formula  space group  functional  result
Nb₂VO₄  Pnnm, No. 58  r2SCAN+U  volumetric mass density 6.20 g cm⁻³; energy above the lowest-energy combination of other phases 8 meV/atom
Ge2SbAsSe2  P3m1  r2SCAN+rVV10  volumetric mass density 5.70 g cm⁻³; energy above the lowest-energy combination of other phases 51 meV/atom; cohesive energy 3.36 eV/atom; total density of states (TDOS) at E_F 0.05 per eV per atom
Pb₃MgS₄  I-43m, No. 217  r2SCAN meta-GGA  volumetric mass density 6.55 g cm⁻³; energy above the lowest-energy combination of other phases 56 meV/atom; cohesive energy 3.61 eV/atom
Li₂Zr₂Rh₂TlSb  I-42d, No. 122  r2SCAN+rVV10  volumetric mass density 9.06 g cm⁻³; energy above the lowest-energy combination of other phases 53 meV/atom; cohesive energy 4.70 eV/atom